compound; space group; method; result
Au4SrZn2; I4/mmm; r2SCAN meta-GGA; "absorptive part of the interband relative permittivity at 3 eV 6.4; absorptive part of the interband relative permittivity at 5 eV 4.5"
Ag3InSc4; R-3m; r2SCAN meta-GGA; "absorptive part of the interband relative permittivity at 0.5 eV 25; absorptive part of the interband relative permittivity at 0.75 eV 9.3; absorptive part of the interband relative permittivity at 1 eV 9.7; absorptive part of the interband relative permittivity at 1.25 eV 12; absorptive part of the interband relative permittivity at 1.5 eV 11; absorptive part of the interband relative permittivity at 2 eV 11"
Y2FeAu; P4/mmm; r2SCAN meta-GGA; "absorptive part of the interband relative permittivity at 3 eV 9.7; absorptive part of the interband relative permittivity at 5 eV 7.9"
CoPSrZn; P4/nmm; r2SCAN+rVV10; "absorptive part of the interband relative permittivity at 0.5 eV 37; absorptive part of the interband relative permittivity at 0.75 eV 47; absorptive part of the interband relative permittivity at 1 eV 34; absorptive part of the interband relative permittivity at 1.25 eV 22; absorptive part of the interband relative permittivity at 1.5 eV 13; absorptive part of the interband relative permittivity at 2 eV 8.6"
Ca2IrP2Pd; Pmc2_1; r2SCAN meta-GGA; "absorptive part of the interband relative permittivity at 3 eV 10; absorptive part of the interband relative permittivity at 5 eV 5.9"
KNi(CO3)2; R-3; r2SCAN+U; "absorptive part of the interband relative permittivity at 3 eV 0.49; absorptive part of the interband relative permittivity at 5 eV 0.47"
Al7LaNi5; Imm2; r2SCAN meta-GGA; "absorptive part of the interband relative permittivity at 0.5 eV 107; absorptive part of the interband relative permittivity at 0.75 eV 63; absorptive part of the interband relative permittivity at 1 eV 43; absorptive part of the interband relative permittivity at 1.25 eV 33; absorptive part of the interband relative permittivity at 1.5 eV 24; absorptive part of the interband relative permittivity at 2 eV 17"
InLi2Rh; F-43m; r2SCAN meta-GGA; "absorptive part of the interband relative permittivity at 0.5 eV 48; absorptive part of the interband relative permittivity at 0.75 eV 37; absorptive part of the interband relative permittivity at 1 eV 24; absorptive part of the interband relative permittivity at 1.25 eV 16; absorptive part of the interband relative permittivity at 1.5 eV 17; absorptive part of the interband relative permittivity at 2 eV 11"
NiSc2; Fd-3m; r2SCAN meta-GGA; "absorptive part of the interband relative permittivity at 3 eV 14; absorptive part of the interband relative permittivity at 5 eV 7.1"
Al9LaNi2; P6/mmm; r2SCAN meta-GGA; "absorptive part of the interband relative permittivity at 3 eV 16; absorptive part of the interband relative permittivity at 5 eV 6.1"
Ag3AuIn2; Cmmm; r2SCAN meta-GGA; "absorptive part of the interband relative permittivity at 3 eV 4.8; absorptive part of the interband relative permittivity at 5 eV 3.3"
Mg5Rh3; I4/mmm; r2SCAN meta-GGA; "absorptive part of the interband relative permittivity at 3 eV 7.3; absorptive part of the interband relative permittivity at 5 eV 4.3"
Ba2GaSn2; Amm2; r2SCAN meta-GGA; "absorptive part of the interband relative permittivity at 3 eV 12; absorptive part of the interband relative permittivity at 5 eV 6.8"
AuIn3Mg3Ni2; P-62m; r2SCAN meta-GGA; "absorptive part of the interband relative permittivity at 3 eV 18; absorptive part of the interband relative permittivity at 5 eV 4.4"
Y2Ge5; Pmmn; r2SCAN meta-GGA; "absorptive part of the interband relative permittivity at 3 eV 11; absorptive part of the interband relative permittivity at 5 eV 9.6"
Rh3Pt3B2; Cmcm; r2SCAN meta-GGA; "absorptive part of the interband relative permittivity at 0.5 eV 82; absorptive part of the interband relative permittivity at 0.75 eV 67; absorptive part of the interband relative permittivity at 1 eV 59; absorptive part of the interband relative permittivity at 1.25 eV 54; absorptive part of the interband relative permittivity at 1.5 eV 39; absorptive part of the interband relative permittivity at 2 eV 22"
In4Pd2SrY; Amm2; r2SCAN meta-GGA; "absorptive part of the interband relative permittivity at 3 eV 12; absorptive part of the interband relative permittivity at 5 eV 5.5"
Ca4SnSb; P4/mmm; r2SCAN meta-GGA; "absorptive part of the interband relative permittivity at 3 eV 11; absorptive part of the interband relative permittivity at 5 eV 5.7"
Ni4RhAl5; P4/mmm; r2SCAN meta-GGA; "absorptive part of the interband relative permittivity at 0.5 eV 54; absorptive part of the interband relative permittivity at 0.75 eV 19; absorptive part of the interband relative permittivity at 1 eV 15; absorptive part of the interband relative permittivity at 1.25 eV 14; absorptive part of the interband relative permittivity at 1.5 eV 8.6; absorptive part of the interband relative permittivity at 2 eV 7.1"
Ca4Mg3; P6/mmm; r2SCAN meta-GGA; "absorptive part of the interband relative permittivity at 0.5 eV 80; absorptive part of the interband relative permittivity at 0.75 eV 29; absorptive part of the interband relative permittivity at 1 eV 17; absorptive part of the interband relative permittivity at 1.25 eV 8.8; absorptive part of the interband relative permittivity at 1.5 eV 5.8; absorptive part of the interband relative permittivity at 2 eV 3.0"
Au4Mg4Pd5; I4/m; r2SCAN meta-GGA; "absorptive part of the interband relative permittivity at 0.5 eV 88; absorptive part of the interband relative permittivity at 0.75 eV 39; absorptive part of the interband relative permittivity at 1 eV 23; absorptive part of the interband relative permittivity at 1.25 eV 23; absorptive part of the interband relative permittivity at 1.5 eV 22; absorptive part of the interband relative permittivity at 2 eV 14"
In2Se6Ta3; P-6m2; r2SCAN+rVV10; "absorptive part of the interband relative permittivity at 3 eV 11; absorptive part of the interband relative permittivity at 5 eV 14"
CuGe4Rh3Y2; P-4m2; r2SCAN meta-GGA; "absorptive part of the interband relative permittivity at 0.5 eV 90; absorptive part of the interband relative permittivity at 0.75 eV 62; absorptive part of the interband relative permittivity at 1 eV 34; absorptive part of the interband relative permittivity at 1.25 eV 24; absorptive part of the interband relative permittivity at 1.5 eV 16; absorptive part of the interband relative permittivity at 2 eV 9.3"
AgCu3; P2_1/m; r2SCAN meta-GGA; "absorptive part of the interband relative permittivity at 3 eV 6.3; absorptive part of the interband relative permittivity at 5 eV 4.6"
Au2CaGe2; I4/mmm; r2SCAN meta-GGA; "absorptive part of the interband relative permittivity at 3 eV 12; absorptive part of the interband relative permittivity at 5 eV 6.0"
CaAu4Al8Si; P4mm; r2SCAN meta-GGA; "absorptive part of the interband relative permittivity at 3 eV 19; absorptive part of the interband relative permittivity at 5 eV 6.8"
Ba2MgPtO6; Fm-3m; r2SCAN meta-GGA; "absorptive part of the interband relative permittivity at 0.5 eV 4.3; absorptive part of the interband relative permittivity at 0.75 eV 3.2; absorptive part of the interband relative permittivity at 1 eV 6.3; absorptive part of the interband relative permittivity at 1.25 eV 4.2; absorptive part of the interband relative permittivity at 1.5 eV 7.0; absorptive part of the interband relative permittivity at 2 eV 2.2"
Hf2Ir5Ga; Pbam; r2SCAN meta-GGA; "absorptive part of the interband relative permittivity at 0.5 eV 47; absorptive part of the interband relative permittivity at 0.75 eV 41; absorptive part of the interband relative permittivity at 1 eV 34; absorptive part of the interband relative permittivity at 1.25 eV 29; absorptive part of the interband relative permittivity at 1.5 eV 24; absorptive part of the interband relative permittivity at 2 eV 20"
AlAuBaZn2; I4mm; r2SCAN meta-GGA; "absorptive part of the interband relative permittivity at 0.5 eV 38; absorptive part of the interband relative permittivity at 0.75 eV 38; absorptive part of the interband relative permittivity at 1 eV 48; absorptive part of the interband relative permittivity at 1.25 eV 43; absorptive part of the interband relative permittivity at 1.5 eV 33; absorptive part of the interband relative permittivity at 2 eV 18"
Ag2Sr3; P4/mbm; r2SCAN meta-GGA; "absorptive part of the interband relative permittivity at 0.5 eV 77; absorptive part of the interband relative permittivity at 0.75 eV 50; absorptive part of the interband relative permittivity at 1 eV 36; absorptive part of the interband relative permittivity at 1.25 eV 23; absorptive part of the interband relative permittivity at 1.5 eV 15; absorptive part of the interband relative permittivity at 2 eV 7.6"
Ag2In5Mg4; P2/m; r2SCAN meta-GGA; "absorptive part of the interband relative permittivity at 0.5 eV 148; absorptive part of the interband relative permittivity at 0.75 eV 104; absorptive part of the interband relative permittivity at 1 eV 81; absorptive part of the interband relative permittivity at 1.25 eV 52; absorptive part of the interband relative permittivity at 1.5 eV 33; absorptive part of the interband relative permittivity at 2 eV 16"
Ga4LaNiRu2; R-3m; r2SCAN meta-GGA; "absorptive part of the interband relative permittivity at 0.5 eV 55; absorptive part of the interband relative permittivity at 0.75 eV 34; absorptive part of the interband relative permittivity at 1 eV 30; absorptive part of the interband relative permittivity at 1.25 eV 25; absorptive part of the interband relative permittivity at 1.5 eV 22; absorptive part of the interband relative permittivity at 2 eV 15"